Calculated properties

With G₀W₀@HSE06, we obtain for LuN4Sc3 (space group Pm-3m) (start: HSE06) a min. Eg^dir (G0W0, HSE06 start) of 1.21 eV and a G0W0 offset of the lowest direct gap above the band gap (HSE06 starting point) of 0.00 eV.